Computed values

Q: What does r2SCAN+rVV10 give for an S atom (bonded to 4 Ta of the surface) of reacted H2S (split into S (on Ta) and 2 × H (on Ta)) on bare Ta(110) (coverage 0.81 per nm²) (remark: other products may be lower)?
A: The minimum S–Ta bond distance to the substrate is 2.42 Å, the longest S–Ta bond length to the surface is 2.84 Å and the height z (z = 0 at the top heavy atom of the adsorbate-free surface) is 1.7 Å.